one HCl molecule on free-standing pristine hexagonal bilayer SiO2, in its well within the opening; r²SCAN+rVV10; Δr_O, mean in-plane displacement of the nearest O atoms away from the guest: -0.01 Å; Δr_Si, mean in-plane displacement of the nearest Si atoms away from the guest: 0.02 Å